Q: What does rev-vdW-DF2 give for the reaction Ir(acac)2* → Ir(acac)* + acac* on Ir(211) (acac: acetylacetonate) (remark: the saddle is mainly another motion than the bond's breaking)?
A: The Ir-O distance in the transition state (breaking bond) is 3.47 Å, the magnitude of the transition state's imaginary frequency (rigid slab) is 58 cm-1, the net Bader charge on the adsorbate in the transition state is -0.77 e and the zero-point correction to the forward barrier is -0.02 eV.

Task: estimate the rev-vdW-DF2 result for the reaction Ir(CH3C(O)CHC(CH2)O)(acac)* → Ir(acac)* + CH3C(O)CHC(CH2)O* on Al/Ir-terminated IrAl(110) (acac: acetylacetonate) (remark: the barrier may be far too high, as the path may not begin at the reactant's lowest pose; DFT didn't follow the whole path).
Answer: Ir-O distance in the transition state (breaking bond) 2.07 Å, magnitude of the transition state's imaginary frequency (rigid slab) 62 cm-1, net Bader charge on the adsorbate in the transition state -1.27 e and zero-point correction to the forward barrier -0.04 eV